Calculated properties

Formula  Symmetry  Case  Method  Result
HfIr3  Pm-3m  Cu substituting for Ir, 1 in 24  DFT-PBE  lattice constant a 3.961 Å; average bond length at the dopant site (12 nearest neighbors) 2.798 Å; relative change in mean atomic volume -0.270 %
NbMoS4  No. 187  substitutional indium on the niobium site (In_{Nb}), site fraction 1/4  PBE+D3(BJ)  lattice constant a 3.253 Å; unit-cell parameter c 12.02 Å; average bond length at the dopant site (6 nearest neighbors) 2.577 Å; relative change in mean atomic volume 2.172 %